Task: estimate the r2SCAN+U result for MnInCr2O6 in P1, No. 1.
Answer: 3d orbital population per Mn atom (occupied states) 4.9, VBM-referenced center of mass of the occupied Mn 3d partial DOS -3.83 eV, 5s orbital population per In atom (occupied states) 0.5, VBM-referenced center of mass of the occupied In 5s partial DOS -5.96 eV, 5p orbital population per In atom (occupied states) 0.7 and VBM-referenced center of mass of the occupied In 5p partial DOS -4.68 eV

Q: What does r2SCAN give for scheelite-type LuVO4 in I41/a?
A: The effective mass of electrons is 2.50 m_0.

Q: What does r2SCAN give for CsTl2AsO4 in Imm2, No. 44?
A: The hull distance is 29 meV per atom, the atomization energy per atom is 3.77 eV per atom, the mass per unit volume is 6.56 g/cc and the SOC-corrected formation energy is -1.343 eV per atom.

Q: What does r2SCAN+U give for MnF3 in P4/m?
A: The average QTAIM charge of Mn is 2.10 e and the average QTAIM charge of F is -0.70 e.

Task: estimate the r2SCAN+rVV10 result for Ca2InSbP in P21/m.
Answer: Fermi-level DOS projected onto Ca 3d orbitals (per eV per Ca atom) 0.10, Fermi-level DOS projected onto In 5s orbitals (per eV per In atom) 0.064, Fermi-level DOS projected onto In 5p orbitals (per eV per In atom) 0.17, Fermi-level DOS projected onto Sb 5s orbitals (per eV per Sb atom) 0.031, Fermi-level DOS projected onto Sb 5p orbitals (per eV per Sb atom) 0.24 and Fermi-level DOS projected onto P 3p orbitals (per eV per P atom) 0.025

Q: What does r2SCAN give for Zr4CSe5 in C2/m, No. 12?
A: The average Bader volume per Zr atom is 13.3 Å3, the average Bader volume per C atom is 17.0 Å3 and the average Bader volume per Se atom is 29.0 Å3.

Q: What does r2SCAN give for Eu2H2BrCl in P4mm, No. 99?
A: The abs(C_Q) for Br is 4.33 MHz, the frequency of the uppermost Br NQR line is 2.16 MHz, the main component V_zz of the EFG tensor at Cl is -1.78 ×10²¹ V/m², the η of the EFG at Cl is 0.00, the abs(C_Q) for Cl is 3.51 MHz and the frequency of the uppermost Cl NQR line is 1.75 MHz.

Task: estimate the r2SCAN+U+rVV10 shifted to the HSE06 gap result for NiMn2I6 in C2/m, No. 12.
Answer: refractive index at 29° from [001] at a wavelength of 589 nm 2.28, b-axis refractive index at 589 nm 2.38 and refractive index n at 44° from [100] (λ = 589 nm) 2.38

Task: estimate the r2SCAN result for V2PtN in R-3m, No. 166.
Answer: calculated band-gap energy 0.0 eV

Q: What does r2SCAN give for Pd4CuAl in Cmmm, No. 65?
A: The DOS at E_F is 0.32 per eV per atom.

Q: What does r2SCAN give for CoNi in Pnma, No. 62?
A: The bare Drude plasma energy is 6.79 eV, the smallest eigenvalue of the unscreened plasma frequency tensor is 6.70 eV, the negative of the ratio of the real to the imaginary part of the permittivity at 633 nm is 0.51, the percentage of solar radiation absorbed by an opaque slab is 29 %, the visible light transmission (VLT) through a 10 nm film is 15 % and the width of the photon-energy range with hyperbolic dispersion is 0.00 eV.

Q: What does r2SCAN give for Sc3CoNi in Pmmn, No. 59?
A: The DOS at E_F is 0.29 per eV per atom.

Q: What does r2SCAN give for Ca2PdPt3Sb4 in P-4m2, No. 115?
A: The density of states at the Fermi energy including spin-orbit interaction is 0.44 per eV per atom.

Task: estimate the r2SCAN result for Y2Cu4AgGa3 in P-4m2.
Answer: volume 17 Å^3/atom

Q: What does r2SCAN give for MgNiSi in P4/nmm, No. 129?
A: The lightness in the CIE L*a*b* color space is 71, the CIELAB a* (+ red, − green) is 3, the yellowness (b*) is 9 and the colour coordinate C* (CIELAB) is 9.

Task: estimate the r2SCAN result for Sr2CaSi2 in Immm.
Answer: abs(C_Q) for Ca 7.45 MHz, frequency of the uppermost Ca NQR line 1.59 MHz, main component V_zz of the EFG tensor at Si 3.49 ×10²¹ V/m² and η of the EFG at Si 0.67